Calculated properties

ωB97X-D3(BJ) gives gaseous SbMe2(OSiMe3) (name: dimethyl(trimethylsiloxo)antimony) a Sb–C interatomic distance (central atom to ligand) of 2.127 Å, a d(Sb–O) of 1.964 Å, an angle subtended at Sb by two C atoms of 94 deg, a minimum C-Sb-O angle of 93 deg and a max. bond angle C-Sb-O of 95 deg.